Simulation summary

[r2SCAN on HSE06 geometries] wurtzite ZnO, Rh dopant on a Zn site, charge +2, spin 1/2, about Cs symmetry, nucleus: Zn with 4 O at 1.94 to 2.00 Å, 3.4 Å from the atom with the most spin, mean of 2 alike (remark: the isotropic part lacks core polarization): isotropic hyperfine coupling constant of ⁶⁷Zn = 4.15 MHz, ⁶⁷Zn anisotropic hyperfine constant b (A∥ = a + 2b) = 1.63 MHz